Simulation summary

the study of a defect (r2SCAN, against HSE06's band edges) predicts that P on S's site in LuAlS3 [Pnma] has a defect formation enthalpy at mid-gap EF under the growth conditions most favourable to the defect of 1.53 eV. r2SCAN+rVV10 predicts that TaS2Cl2 [#12] has an E_f of -1.12 eV atom⁻¹. r2SCAN+rVV10 predicts that zinc antimonate [#136] has a net spin moment of 0.00 μB per atom. Our DFT code (PBE) predicts that Au/Si(1 ML)/GaP(110) has a ΦBn of 1.53 eV, an ideal work of separation of 2.05 J m⁻² and a Fermi-level pinning factor S of 0.047. r²SCAN gives RbAl(HPO3)2 [#164] a net spin moment of 0.00 μB per atom. G₀W₀@r2SCAN predicts that sodium orthosilicate [#15] (start: r²SCAN) has a smallest direct quasiparticle gap from G0W0 on top of r2SCAN of 6.64 eV and a difference between the direct and fundamental band gaps (G0W0 from r2SCAN) of 0.09 eV. r²SCAN gives ReAlSi [#129] an E_f of -0.52 eV atom⁻¹. HSE predicts that Nb2Mo2O11 [C2/m] has a computed smallest direct band-gap energy Eg,dir of 4.01 eV. r2SCAN+rVV10 gives Li2PbF6 [P-31m] an average volume per atom of 12.3 Å^3/atom. HSE predicts that Ag9GaS6 [#198] has a computed smallest direct band-gap energy Eg,dir of 1.46 eV. Quantum ESPRESSO (PBE) predicts that 20 µm of 3C-AlGa3N4, doped to 2e15 cm⁻³ has a VBD of 2540 V, an E_crit of 1.67 MV/cm, a log10 of the tunneling current density at breakdown of -8.75 A/cm² and a field strength for an electron impact ionisation rate of 10⁴ per cm of 2.53 MV/cm. HSE predicts that Eu2PaO4Cl [#123] has an average volume per atom of 17.1 Å^3/atom. HSE gives LiSmS2 [#166] (remark: 4f levels left out) a computed band gap of 2.62 eV. rev-vdW-DF2 gives SnBr2F2 [#123] an average volume per atom of 30.2 Å^3/atom. r2SCAN+U gives Ba2FeTiO6 [#123] a net spin moment of 0.40 μB per atom. PET-MAD (on structures that it relaxed, not DFT) predicts that the IrGaSn (111) surface [#216] has a H2O dissociation barrier starting from the gas-phase molecule, with energies and relaxed structures from a machine-learned interatomic potential of 0.20 eV and a dissociation barrier of adsorbed H2O (MLIP, on MLIP-relaxed structures) of 0.46 eV. GGA-PBE gives SrCe4Rh5 [Cmcm] a crystal density of 8.39 g/cc, a formation energy with respect to competing phases of 16 meV atom⁻¹, a crystal binding energy relative to isolated atoms of 5.42 eV atom⁻¹ and a N(EF) of 1.52 per eV per atom. PET-MAD, by classical dynamics predicts that K3LaF6 [#14] (element: F, temperature: 800, vacancies: 0) (remark: an upper limit, from simulated cells that differ widely) has a log10 of the F tracer diffusivity (or its upper bound) at 800 K in the defect-free crystal from universal MLIP molecular dynamics of -5.83 cm²/s and a log10 of the F-ion conductivity (or its upper bound) at 800 K in the defect-free crystal from MD with a universal machine-learning potential of -1.14 S/cm. PET-OMat, on slabs that it relaxed and DFT didn't predicts that HgAl2S4 [Fd-3m] has a ⟨γ⟩_Wulff (MLIP-only slab relaxation) of 0.38 J m⁻², a surface area contribution of the main facet family to the equilibrium morphology (slabs optimised with an ML potential alone) of 94 %, an equilibrium crystal shape (ECS) flatness with MLFF-only slab relaxation of 1, an elongation of the equilibrium crystal shape from slabs relaxed only with a machine-learning interatomic potential of 1 and a sphericity Ψ of the Wulff construction from MLIP-relaxed slabs without DFT relaxation of 0.96. RPBE predicts that the IrSbTe (100) surface [#198] has a ΔE_C (RPBE) of 3.70 eV, a ΔE_ads(CH3) at the RPBE level of 0.83 eV and a C adsorption energy minus CH3 adsorption energy (RPBE) of 2.87 eV. r²SCAN gives LaY2Pd [#62] a net spin moment of 0.23 μB per atom. GGA-PBE gives V3Pt [#123] a crystal density of 10.36 g/cc, a crystal binding energy relative to isolated atoms of 5.71 eV atom⁻¹ and a N(EF) of 1.23 per eV per atom. r²SCAN predicts that Sr2Pt2H [#187] has an E_f of -0.81 eV atom⁻¹. VASP (PBEsol with hybrid band edges) predicts that germanium containing 10^19.7 gallium atoms per cm³ and grown at 700 °C (remark: an upper limit) has a log₁₀ of the charge carried by compensating defects in e per cm³ of 12. HSE06, with the vacuum from r2SCAN+rVV10 predicts that the cadmium chloride (110) surface [#58] (against: Si) has a HSE06 ionisation potential (IP) of 8.94 eV and an E_vac − EC (HSE06) of 4.86 eV. learned potential, on a structure that it relaxed and DFT didn't predicts that the Ir2ZnB2 (001) surface [#139] has an E_ads(C) from an ML potential on its own relaxed geometry without DFT relaxation of 2.31 eV, a CH3 adsorption energy from a machine learning potential (structure relaxed with that potential, not DFT) of -0.41 eV and a C adsorption energy minus CH3 adsorption energy from a machine-learned potential (geometry optimised with that potential, not DFT) of 2.72 eV. r²SCAN predicts that LiGdO2 [#11] has a largest site-resolved magnetic moment of 6.84 Bohr magnetons, a Js of 0.00 T and an energy of the lowest non-ferromagnetic order relative to the ferromagnetic state of -5.1 meV per magnetic atom. r²SCAN predicts that Sc2Hf9N12 [#166] has a crystal density of 11.43 g/cc, a formation energy with respect to competing phases of 103 meV atom⁻¹, a crystal binding energy relative to isolated atoms of 7.21 eV atom⁻¹ and a N(EF) of 0.15 per eV per atom. B3LYP-D3(BJ) predicts that HF/trifluoroacetic acid at 210 °C and 15000 Pa (remark: the pressure is the additive's, beside 1,000 Pa of HF) has an additive-assisted transition-state energy on nitride of -0.45 eV and a transition state energy on oxide with the additive of 0.26 eV. r2SCAN+rVV10 gives BeUO4 [Cmcm] an average volume per atom of 11.9 Å^3/atom. r²SCAN gives tetragonal bismuth oxychloride a net spin moment of 0.00 μB per atom. r²SCAN gives potassium hexafluoroiodate [#148] an electron effective mass of 4.61 m₀.